{"compound": "Na2Ba6BiSbO12", "space_group": "R-3", "method": "GGA-PBE", "formation energy [eV/atom]": -2.16}